DFT (r2SCAN) predicts that a tungsten interstitial (W$_\text{i}$) in sapphire (Al$_2$O$_3$) (charge state 0) (remark: such values missed their lab check, which had only other elements) has an Al 2p binding-energy shift from the defect-free crystal in the initial-state approximation (average of 2 atoms 2.2 Å from the defect center) of -0.43 eV, an Al 2p binding-energy shift from the defect-free crystal in the initial-state approximation (average of 6 atoms 2.8 Å from the defect center) of -0.08 eV and an Al 2p binding-energy shift from the defect-free crystal in the initial-state approximation (average of 2 atoms 4.7 Å from the defect center) of 0.38 eV.
r2SCAN+rVV10 predicts that one Ru atom on a free-standing h-BN monolayer with a four-atom vacancy (one B atom plus its three nearest neighbors removed) (remark: not checked against measurements; the atom falls into the opening, which then holds it; leaving the opening costs more) has an out-of-plane migration barrier through the layer from the landing site of 0.00 eV.
DD-PBE0 on HSE06 geometries predicts that the complex formed by a boron dopant on a silicon site and a hydrogen interstitial (B$_\text{Si}$–H$_\text{i}$) in β-Si$_3$N$_4$ (charge -1, spin 1/2, about C1 symmetry, nucleus: Si with 4 N at 1.73 to 1.76 Å, 2.63 Å from the atom with the most spin) (remark: this charge is never the stable one) has an atomic spin population (Voronoi partitioning) of -0.001 electrons.
PBE0-D3(BJ)//ωB97X-D3(BJ) gives the reaction TaF$_3$(NH$_2$)(g) → TaF$_2$(NH$_2$)(g) + F(g) (remark: not checked against measurements) an energy required to break the bond at T = 0 K of 5.79 eV.
PBEsol at r2SCAN's lattice gives the complex formed by carbon at a substitutional site and platinum at a substitutional site (C$_\text{Si}$–Pt$_\text{Si}$) in Si (q = -1, point group Cs, approximately C_3v) a ⟨d(C–Si)⟩ (defect C, 3 neighbors, 64-site cell, 1 k-point) of 1.936 Å.
hybrid DFT (HSE06) gives LaPtSi$_2$ [Cmcm, No. 63] (at the r2SCAN equilibrium geometry, lattice constants ordered c < a < b) a specific Sharvin conductance, (001) plane of 0.495 ×10¹⁵ S/m², a specific Sharvin conductance, (100) plane of 0.472 ×10¹⁵ S/m², a specific Sharvin conductance, (010) plane of 0.298 ×10¹⁵ S/m², a specific Sharvin conductance, (110) plane of 0.467 ×10¹⁵ S/m², a specific Sharvin conductance, (101) plane of 0.478 ×10¹⁵ S/m² and a specific Sharvin conductance, (011) plane of 0.490 ×10¹⁵ S/m².
a mean-field microkinetic model on rev-vdW-DF2 (worse than guessing on published processes) predicts that thermal ALD of Al3Ti on Al-terminated Al3Ti(110) from Ti(C6H6)2, then AlI3, then H2 (doses: 10 Pa for 2 s then 100 Pa for 10 s then 100 Pa for 10 s, with 5 s purges) (remark: this model missed its lab check; the model has no sink for the precursor's carbon, so any that stays limits growth; etching, with solid TiC favoured; that may be false, as this functional puts deposition too far uphill) has a net Al deposition per ALD cycle at 300 °C of -1.5 atoms/nm² and a net Ti deposition per ALD cycle at 300 °C of -0.50 atoms/nm².
HSE06//r2SCAN+rVV10 gives initially clean Ge(100)-p(2×2) with buckled dimers after adsorption of 4.7 Cl atoms per nm² (1.28 nm² supercell) (remark: r2SCAN+rVV10 missed its lab check on level shifts) a highest occupied energy level in the top half of the slab with respect to vacuum of -6.41 eV and an E$_{CBM}$ − E$_{vac}$ for the slab's top half of -5.19 eV.
ωB97M-V/C-PCM//B3LYP-D4 predicts that the aqueous cleavage of the Ge-Ge bond of GeH2(GeH3)-GeH3 (a cluster model of germanium) by HO2⁻ (keeping its O-O bond) (3 further explicit waters, etchant at 1 mol/L, direct path with no adduct) (remark: this method missed its lab check; ωB97M-V's barriers for Ge and SiGe are far above those from measured etch rates) has a ΔG‡(25 °C, largest rise from reactants or any earlier minimum) of 99.4 kJ mol⁻¹ and a log10(k$_{Eyring}$/s⁻¹) per bond at 25 °C with 1 mol/L etchant of -4.6.
r2SCAN + Landauer transport gives the bcc Mo Σ5 (210)[001] symmetrical tilt grain boundary containing Al (substituted for Mo, areal solute concentration 1.13 atoms/nm²) (remark: this method missed its lab check on pure metals' clean boundaries; may not be converged) an increase in resistance-area product over the clean boundary of 0.017 fΩ m², an area-specific resistance of 0.963 fΩ m², a mean electron reflectivity of 53.9 % and an area-normalized Landauer conductance of 0.5592 ×10¹⁵ S/m².
ωB97M-V//ωB97X-D3(BJ) gives the gas-phase dissociation BMe(OH2)⁺ → BMe⁺ + H2O (remark: not checked against measurements) a ΔE$_{diss}$(0 K) of 2.46 eV.
optB86b-vdW on r2SCAN geometries gives CoSi$_2$ [Fm-3m, No. 225] an enthalpy of formation of -0.45 eV/atom. In the lab, it shows a formation enthalpy of -103 kJ/mol.
r2SCAN+rVV10 predicts that a top Pd atom (originally bonded to 4 Cl) on α-PdCl2(110) (1.55 nm² cell) has a Bader charge q of the palladium atom of 0.69 e and a shortest bond length between the Pd atom and the surface of 2.31 Å.
PBEsol ΔSCF on r2SCAN+rVV10 geometries predicts that a W atom (bonded to 6 F, and to 2 Si and Ti of the surface) of intact adsorbed WF6 on clean C54-TiSi$_2$(001) (surface coverage 0.64 nm⁻²) (remark: not checked against measurements; the thin slab distorts; the surface is metastable, as it has a lower form; at best metastable, as a reacted form is lower; less sure for a transition metal in a compound) has a W 4f7/2 BE shift from W with 6 bonded F neighbors in WF$_6$ vapor (WF of the adsorbate-free surface added) of -8.15 eV.
DFT (r2SCAN) gives Cu on Si's site in α-quartz SiO2 [P3221] (net spin 4 μB at charge +1 and 3 μB at charge 0) (remark: the same atoms are lower as another defect; one charge would lose its carrier to a band) a mass-weighted displacement ΔQ between charge states +1 and 0 of 0.98 amu^½ Å and a maximum atomic displacement between charge states +1 and 0 of 0.06 Å.
r2SCAN+rVV10 gives the reaction Ge-S + HF → Ge-F + H-S of one molecule with one Ge-S bond in GeS$_2$ in non-crystalline form (reacted configuration for one typical 2.23 Å bond, starting first shell of attacked Ge: 4 S, of departing S: 2 Ge, starting angle at S 109°) (remark: a learned potential made the glass) a net atomic charge on the attacked Ge (Bader) of 1.69 e, a net Bader charge on the departing S of -0.29 e, a Bader charge on the F atom of the molecule of -0.72 e and a Bader charge q(H) of the transferred atom of 0.01 e.
TASK on r2SCAN geometries predicts that C2/m β-Ga$_2$O$_3$ with 8.33% Nb-for-Ga substitution (3.2×10²¹ dopants per cm³) (r2SCAN cell dimensions of the dopant-free crystal, periodic neutral dopants on 6-coordinate sites with O ligands, local point group m, spin-orbit effects excluded) (remark: not checked against measurements; dopant states pin the Fermi level, so the carrier count is an estimate) has a mean energy of the lowest majority-spin Nb d level in the conduction band (above the valence band edge) of 4.52 eV, a bottom of the lowest majority-spin Nb d level in the conduction band (above the valence band edge) of 4.42 eV, a top of the lowest majority-spin Nb d level in the conduction band (above the valence band edge) of 4.58 eV, a filling fraction of the lowest majority-spin Nb d level resonant with the conduction band of 95 % and a share on Nb of the lowest majority-spin Nb d level in the conduction band of 80 %.
PBE0-D3(BJ)/SMD//B3LYP-D4 predicts that the aqueous cleavage of the Si-O bond of SiF3-OPO(OH)2 (a cluster model of phosphosilicate glass) by F⁻ (microsolvated by 3 extra waters, 1 mol/L etchant, associative route) (remark: this method missed its lab check) has a Gibbs free energy of the reactant complex relative to the separated reactants at 25 °C of -33.5 kJ mol⁻¹, a Gibbs free energy of the first intermediate (adduct) relative to the separated reactants at 25 °C of -51.5 kJ mol⁻¹, a ΔG of TS2 vs. separated reactants (H transfer, 25 °C) of -39.7 kJ mol⁻¹, a ΔG of the second intermediate vs. separated reactants (adduct, 25 °C) of -58.7 kJ mol⁻¹, a free energy of the third transition state (Si–F bond forming, hydrogen transfer) with respect to the isolated reactants at 25 °C of -39.2 kJ mol⁻¹ and a Gibbs energy ΔG at 25 °C of the third intermediate (an adduct) referenced to infinitely separated reactants of -66.5 kJ mol⁻¹.
DFT (r2SCAN) gives a free-standing (100) nanofilm (thickness 0.66 nm) of CoSi [P2$_1$3, No. 198] (at 300 K, transport along the better-conducting in-plane <100> axis, 12 atomic layers thick, two Co/Si surfaces each cut 0.87 Å above the adjacent Co/Si layer) (remark: not checked against measurements; magnetic here, unlike the bulk, perhaps spuriously; functionals differ widely on its moments) a ballistic conductance per unit width at E − E$_F$ = -0.2 eV of 3.61 G₀/nm, a ballistic conductance per unit width at E − E$_F$ = -0.1 eV of 3.90 G₀/nm, a ballistic conductance per unit width at E − E$_F$ = +0.1 eV of 2.85 G₀/nm and a ballistic conductance per unit width at E − E$_F$ = +0.2 eV of 2.68 G₀/nm.
DFT (r2SCAN) gives Ga migration by the interstitial mechanism in zinc-blende SiGe [F-43m] (an ordered alloy, path: the lowest for long-range travel, charge +1) (remark: not checked against measurements) an activation barrier for hopping of 1.41 eV, a migration volume (positive if pressure raises the barrier) of 3.8 Å^3, a strain derivative of the migration barrier for biaxial strain in the (001) plane (tensile positive) of -26 meV/%, a lowest (signed) strain coefficient of the migration energy among orientations, under uniaxial tension along [110] of -62 meV/% and a maximum strain derivative of the migration barrier over orientations, uniaxial stress along [110] (tensile strain positive) of 37 meV/%.
DFT (PBEsol) predicts that polar o-ZrO$_2$ with 3.12% of the cations replaced by Mg and 1.56% of the O sites left vacant as compensation ((001) layer, +3% biaxial strain, one quasi-random Zr$_{31}$MgO$_{63}$ structure, lowest polarization-inversion path found with no constraint on the path, 32 formula units) (remark: not checked against measurements; the path passes a structure below both polar states; its saddle is one of uniform reversal) has a transition-state energy for polarization switching, relative to the initial polar state of 7.5 meV per formula unit.
DFT (PBEsol) predicts that Ru migration by the vacancy mechanism in Cu [Fm-3m] (path: the lowest for long-range travel, on Cu's site, paired with a vacancy of Cu) (remark: a rival form or path lies close; this method missed its lab check) has a migration volume (positive if pressure raises the barrier) of 0.1 Å^3, a dE_m/dε for in-plane biaxial strain, (111) plane (ε > 0 in tension, min. over orientations) of -32 meV/%, a highest slope of migration energy vs. tensile biaxial strain in the (111) plane among hop orientations of 30 meV/%, a lowest (signed) strain coefficient of the migration energy among orientations, under uniaxial tension along [100] of -75 meV/% and a maximum strain derivative of the migration barrier over orientations, uniaxial stress along [100] (tensile strain positive) of 37 meV/%.
RPBE gives N at a vacancy trap site in Ni [Fm-3m, No. 225] (ferromagnetic, N with 5 Ni neighbors) (remark: not checked against measurements) a binding energy of interstitial nitrogen to the vacancy excluding ZPE (positive for attraction) of 0.39 eV and an E$_b$ of interstitial N to the vacancy (with ZPE, E$_b$ > 0 for attraction) of 0.39 eV.
RPBE at r2SCAN's lattice predicts that the complex formed by a boron dopant on an aluminum site and a hydrogen interstitial (B$_\text{Al}$–H$_\text{i}$) in AlN (charge +1, Cs symmetry, local vibrational mode: the 2nd highest of 3) has a harmonic wavenumber of 977 cm-1.